{"formula": "In6AlAs4Sb3", "sg": "R3m", "case": "neutral In vacancy (site 1 of 6), 42-atom cell, from the pure elements", "xc": "LDA", "remark": "doubtful: it includes the strain energy of another functional's geometry", "defect formation energy [eV]": 2.40}